Simulation summary

1. Zr2InGa2 [P4/mbm], Al substituting for Ga, 1 in 12: HSE06 (remark: doubtful: it includes the strain energy of another functional's geometry) substitution energy 0.32 eV
2. Zr2GaC [R3m], Ge substituting for Ga, 1 in 7: vdW-DF2 (remark: doubtful: it includes the strain energy of another functional's geometry) substitution energy -0.23 eV
3. ZnIn₂Se₄ [I4₁/amd], substitutional Ag impurity at the Zn site (AgZn), on 1 of 4 sublattice sites: r2SCAN substitution energy 1.70 eV
4. Ni₂GaGeO₆ [R3], substitutional Fe impurity at the Ga site (FeGa), on 1 of 4 sublattice sites: r2SCAN substitution energy 1.15 eV
5. alpha-Ta₂C, substitutional Ru impurity at the Ta site (RuTa), on 1 of 18 sublattice sites: r²SCAN+SOC substitution energy 1.94 eV
6. Li₂CoSnS₄ [Pc], substitutional Ni impurity at the Li site (NiLi) (site 2 of 2), on 1 of 8 sublattice sites: N12 (remark: doubtful: it includes the strain energy of another functional's geometry) substitution energy 2.13 eV
7. AgAlGeO₄ [I4̄], substitutional Zn impurity at the Al site (ZnAl), on 1 of 5 sublattice sites: r²SCAN+rVV10 substitution energy 5.87 eV
8. stannite-type Cu₂CdSnSe₄, substitutional Be impurity at the Cu site (BeCu), on 1 of 10 sublattice sites: PET-OMat-S+D3(BJ) (machine-learned potential) substitution energy -0.54 eV
9. CoSn2 [I4/mcm], Cr substituting for Co, 1 in 8: r2SCAN (remark: doubtful: the cells may be in different spin or electronic states, so their differences needn't come from the stated change) substitution energy -0.02 eV
10. Rb2NaMgF6 [I4/mmm], Cs substituting for Rb, 1 in 6: LDA (remark: doubtful: it includes the strain energy of another functional's geometry) substitution energy -0.12 eV
11. Rh₃Bi₂S₂ [I2₁3], substitutional Br impurity at the S site (BrS), on 1 of 8 sublattice sites: optB86b-vdW (remark: doubtful: it includes the strain energy of another functional's geometry) substitution energy 0.78 eV
12. 1T-HfSe2 [P-3m1], Pb substituting for Hf, 1 in 9: PBEsol (remark: doubtful: it includes the strain energy of another functional's geometry) substitution energy 4.33 eV
13. Cr3Si-type V₃As, substitutional Zr impurity at the vanadium site (Zr_V), on 1 of 24 sublattice sites: r²SCAN+SOC (remark: doubtful: it includes the strain energy of another functional's geometry) substitution energy 1.35 eV
14. MgZnGaAl2 [I4mm], Li substituting for Mg, 1 in 5: r²SCAN+SOC substitution energy -0.40 eV
15. MoIr₃O₈ [R3̄], substitutional F impurity at the O site (FO) (next to 3 Ir), on 1 of 16 sublattice sites: SCAN (remark: doubtful: it includes the strain energy of another functional's geometry) substitution energy 0.17 eV
16. cubic Laves phase NbCr₂, substitutional Si impurity at the Cr site (SiCr), on 1 of 16 sublattice sites: HSE06 (remark: doubtful: it includes the strain energy of another functional's geometry) substitution energy -3.16 eV